| Formula | Space group | Theory | Average volume per atom [Å³ per atom] |
|---|---|---|---|
| CuSiSbS | R3m | DFT (LDA) | 20.7 |